According to r2SCAN, LaCu4Al2 in Pnma has a net moment of 0.00 μB/atom.
At the r2SCANh level, Ca16AlGe15O48 in P-1 shows a net moment of 0.00 μB/atom.
At the r2SCAN level, Al₇RhRu₈O₃₂ in P1̄ (remark: the magnetic order is undecided) shows a net moment of 0.00 μB/atom.
At the HSE06 level, Mg4TeO7 in F-43m shows a net moment of 0.00 μB/atom.
At the r2SCAN+U level, lead cobalt tungstate in C2/m shows a net moment of 0.00 μB/atom.
At the r2SCAN level, LuMg₄Al₃Cr₄S₁₆ in P2/m shows a net moment of 0.00 μB/atom.
According to HSE06, InSiO₃ in P3̄1m has a net moment of 0.00 μB/atom.
According to r2SCAN+rVV10, moganite (silicon dioxide) has a net moment of 0.00 μB/atom.
According to r2SCAN, Ta₄Cr₃ in P6/mmm has a net moment of 0.03 μB/atom.
According to r2SCAN+rVV10, CuIn₅O₈ in F4̄3m (remark: the magnetic order is undecided) has a net moment of 0.02 μB/atom.
At the r2SCAN level, Co2MnSb in P4/mmm shows a net moment of 1.50 μB/atom.
At the r2SCAN+rVV10 level, ZrHg in P4/mmm (remark: the magnetic order is undecided) shows a net moment of 0.00 μB/atom.
According to r2SCAN, Ga₄Al₂O₉ in P3̄c1 has a net moment of 0.00 μB/atom.
At the HSE06 level, DyCuOSe in P4/nmm (remark: 4f moments left out) shows a net moment of 0.00 μB/atom.
At the r2SCAN level, perovskite CaTcO₃ shows a net moment of 0.00 μB/atom.
According to r2SCAN, Sr₂RhCu in R3m has a net moment of 0.00 μB/atom.